DFT results

| crystal | case | theory | remark | result |
|---|---|---|---|---|
| clean copper (111) surface | ordered monolayer of the alcohol C10H5F17O (R-OH → RO* + ½ H2, R = 1H,1H,2H,2H-perfluorodecyl), 1-molecule cell, 3.04 molecules/nm² | r2SCAN+rVV10 on rev-vdW-DF2 geometries | not checked against measurements | reaction energy per molecule relative to the uncoated surface and gas-phase molecules (negative = favorable) -1.28 eV; work function Φ of the uncoated substrate 4.94 eV |
| dissociation SiH3CH3* → SiH2CH3* + H* on the mixed Ni/Si-terminated NiSi(111) surface precovered with 1.9 dmap per nm² | 1.54 nm² cell, dmap: 1-dimethylamino-2-propoxide | harmonic transition-state theory on optB88-vdW//rev-vdW-DF2 | the same calculation in rev-vdW-DF2 missed its lab check on clean surfaces' barriers; the layer rearranges into a lower form than its reference; the layer has a lower arrangement that the search missed; the saddle has no imaginary mode on a rigid slab; the barrier may be too low, as DFT didn't follow the whole path | log10 of the reverse reaction rate per site in s⁻¹ at unit coverages and 300 °C 1.0 |